Calculated properties

AlInN2 in No. 26, point defect Si(Al) by HSE (remark: further charges may be stable) → charge-state transition level (0/+) referenced to the VBM 2.48 eV, charge-state transition level (0/+) under the CBM 0.03 eV
lutetium tantalate (LuTaO4) in No. 88, point defect O(i) by HSE → charge-state transition level (0/2+) referenced to the VBM 0.87 eV, charge-state transition level (0/2+) under the CBM 5.13 eV, charge-state transition level (2-/0) referenced to the VBM 2.51 eV, charge-state transition level (2-/0) under the CBM 3.50 eV
InMg2AgSe4 in No. 121, point defect V(Ag) by r²SCAN+rVV10 with HSE06 band edges (remark: further charges may be stable) → charge-state transition level (-/0) referenced to the VBM 0.42 eV, charge-state transition level (-/0) under the CBM 1.79 eV
STO (SrTiO3) in No. 167, point defect V(O) by r²SCAN with HSE06 band edges (remark: further charges may be stable; By its imaginary polar vibration the perfect crystal would distort at 0 K, and these numbers are for the undistorted form) → charge-state transition level (+/2+) referenced to the VBM 3.40 eV, charge-state transition level (+/2+) under the CBM 0.00 eV, charge-state transition level (0/+) referenced to the VBM 3.40 eV, charge-state transition level (0/+) under the CBM 0.00 eV
Hg2CuBS4 in No. 82, point defect La(Hg), crystallographic site 2c, frac. coords. [0, 0.5, 0.25] by HSE → charge-state transition level (0/+) referenced to the VBM 1.25 eV, charge-state transition level (0/+) under the CBM 0.00 eV
beryllium carbide (Be2C) in No. 225, point defect Be(i) by HSE (remark: further charges may be stable) → charge-state transition level (+/2+) referenced to the VBM 1.84 eV, charge-state transition level (+/2+) under the CBM 0.08 eV, charge-state transition level (0/+) referenced to the VBM 1.89 eV, charge-state transition level (0/+) under the CBM 0.02 eV
SnZnCuAgSe4 in No. 82, point defect F(Se) by DD-RSH-CAM → charge-state transition level (-/+) referenced to the VBM 0.78 eV, charge-state transition level (-/+) under the CBM 0.27 eV
La2MgZnTe5 in Cmc21, Mg vacancy by r²SCAN+rVV10 with HSE06 band edges (remark: further charges may be stable) → charge-state transition level (0/2+) referenced to the VBM 0.08 eV, charge-state transition level (0/2+) under the CBM 1.30 eV, charge-state transition level (2-/0) referenced to the VBM 0.21 eV, charge-state transition level (2-/0) under the CBM 1.16 eV
4H-silicon carbide in No. 186, nearest-neighbor O(i)–Si(C) pair by r²SCAN (remark: the host may rearrange around Si_C–O_i(+4); Si_C–O_i(+4) may not be converged) → charge-state transition level (2+/4+) referenced to the VBM -0.10 eV
C6H4CsNO3 in No. 14, point defect V(H), Wyck. 4e, frac. coords [0.43, 0.12, 0.7] by HSE → charge-state transition level (0/+) referenced to the VBM 1.28 eV, charge-state transition level (0/+) under the CBM 2.50 eV, charge-state transition level (-/0) referenced to the VBM 2.93 eV, charge-state transition level (-/0) under the CBM 0.85 eV
Y3Cu3Sb4 in I-43d, Te on Sb's site by HSE → charge-state transition level (0/+) referenced to the VBM 0.63 eV, charge-state transition level (0/+) under the CBM 0.00 eV
antiferroelectric PZO, point defect Tl(Pb), 4h position, fractional coordinates 0.19, 0.12, 0.5 by r²SCAN with HSE06 band edges → charge-state transition level (-/+) referenced to the VBM 0.99 eV, charge-state transition level (-/+) under the CBM 2.86 eV
GeTa2O6 in No. 9, point defect V(Ge) by r²SCAN with HSE06 band edges → charge-state transition level (2-/-) referenced to the VBM 1.23 eV, charge-state transition level (2-/-) under the CBM 2.07 eV
Sr7Zr(BO3)6 in R-3, Zr vacancy by HSE → charge-state transition level (3-/2-) referenced to the VBM 1.82 eV, charge-state transition level (3-/2-) under the CBM 4.05 eV, charge-state transition level (4-/3-) referenced to the VBM 2.10 eV, charge-state transition level (4-/3-) under the CBM 3.76 eV
InCuGeSe4 in No. 82, point defect V(Cu) by HSE → charge-state transition level (-/0) referenced to the VBM 0.07 eV, charge-state transition level (-/0) under the CBM 1.67 eV
α-quartz GeO2 in P3121, Hf on Ge's site next to a vacancy of Ge by HSE (remark: the host may rearrange around Hf_Ge–v_Ge(+2); the host may rearrange around Hf_Ge–v_Ge(+1); a lower state of Hf_Ge–v_Ge(+2) may be missing) → charge-state transition level (+/2+) referenced to the VBM 0.28 eV, charge-state transition level (+/2+) under the CBM 5.18 eV
sapphire (aluminum oxide), nearest-neighbor N(O)–F(O) pair by HSE → charge-state transition level (2-/0) referenced to the VBM 7.92 eV, charge-state transition level (2-/0) under the CBM 0.19 eV
lithium cesium sulfate (CsLiSO4) in No. 62, point defect Zn(Li) by r²SCAN with HSE06 band edges (remark: The perfect crystal gains by a distortion that a defect or a carrier set off in another calculation, so it is probably unstable at 0 K, and these numbers are for the undistorted form) → charge-state transition level (-/+) referenced to the VBM 4.97 eV, charge-state transition level (-/+) under the CBM 2.16 eV
epsilon-Bi2O3 in Pccn, Mg on Bi's site by r²SCAN with HSE06 band edges → charge-state transition level (-/0) referenced to the VBM 0.72 eV, charge-state transition level (-/0) under the CBM 2.55 eV
Mg3Se2S in No. 9, point defect Li(Mg), Wyckoff position 4a (0.02, 0.42, 0.01) by HSE (remark: further charges may be stable) → charge-state transition level (-/0) referenced to the VBM 0.75 eV, charge-state transition level (-/0) under the CBM 3.10 eV
Zn4P6ON12 in No. 217, point defect V(N) by r²SCAN with HSE06 band edges (remark: further charges may be stable) → charge-state transition level (-/+) referenced to the VBM 3.00 eV, charge-state transition level (-/+) under the CBM 1.64 eV
YAG garnet, point defect V(Al), Wyckoff 24d, x = 0.38, y = 0, z = 0.25 by r²SCAN with HSE06 band edges → charge-state transition level (3-/2-) referenced to the VBM 3.00 eV, charge-state transition level (3-/2-) under the CBM 3.25 eV
Sr2CaB2O6 in No. 166, point defect V(O) by DD-RSH-CAM (remark: further charges may be stable; The perfect crystal gains by a distortion that a defect or a carrier set off in another calculation, so it is probably unstable at 0 K, and these numbers are for the undistorted form) → charge-state transition level (+/2+) referenced to the VBM 4.24 eV, charge-state transition level (+/2+) under the CBM 2.99 eV, charge-state transition level (0/+) referenced to the VBM 4.53 eV, charge-state transition level (0/+) under the CBM 2.70 eV
zinc-blende ZnSe in F-43m, N on Se's site next to N on Se's site by r²SCAN (remark: the host may rearrange around N_Se–N_Se(+2)) → charge-state transition level (2+/3+) referenced to the VBM 0.07 eV, charge-state transition level (2-/2+) referenced to the VBM 0.47 eV
HfO2 in Pca21, Rh on Hf's site by r²SCAN with HSE06 band edges (remark: further charges may be stable) → charge-state transition level (+/2+) referenced to the VBM 0.67 eV, charge-state transition level (+/2+) under the CBM 5.41 eV, charge-state transition level (0/+) referenced to the VBM 1.26 eV, charge-state transition level (0/+) under the CBM 4.82 eV, charge-state transition level (-/0) referenced to the VBM 2.04 eV, charge-state transition level (-/0) under the CBM 4.05 eV
HZO (HfZrO4) in No. 7, nearest-neighbor V(Zr)–W(Hf) pair, ordered mixed crystal by PBE0 (remark: some electrons of W_Hf–v_Zr(-7) may be the host's own; W_Hf–v_Zr(-7) may not be converged; a level of W_Hf–v_Zr may be missing) → charge-state transition level (7-/4-) referenced to the VBM 5.79 eV
Zn2MgO3 in No. 44, point defect Ho(Zn) by r²SCAN with HSE06 band edges (remark: 4f levels left out) → charge-state transition level (0/+) referenced to the VBM 3.14 eV, charge-state transition level (0/+) under the CBM 0.06 eV
wurtzite gallium antimonide in No. 186, point defect Sn(Sb) by HSE → charge-state transition level (-/0) referenced to the VBM 0.02 eV, charge-state transition level (-/0) under the CBM 0.72 eV
hexagonal dysprosia, point defect Mg(Dy) by r²SCAN with HSE06 band edges (remark: further charges may be stable; 4f levels left out) → charge-state transition level (-/0) referenced to the VBM 0.98 eV, charge-state transition level (-/0) under the CBM 4.76 eV
beta-silicon nitride, point defect Ge(Si) by r²SCAN → charge-state transition level (2-/0) referenced to the VBM 4.03 eV
AgK2Sb in No. 63, point defect Ba(K) by r²SCAN+rVV10 with HSE06 band edges → charge-state transition level (0/+) referenced to the VBM 1.64 eV, charge-state transition level (0/+) under the CBM 0.05 eV
skutterudite CoAs3 in Im-3, Te on As's site by r²SCAN with HSE06 band edges (remark: further charges may be stable) → charge-state transition level (0/+) referenced to the VBM 0.59 eV, charge-state transition level (0/+) under the CBM 0.02 eV